1. Al3O6Sc (R-3): r²SCAN+D3(BJ) (remark: doubtful) electron effective mass m* 2.77 mₑ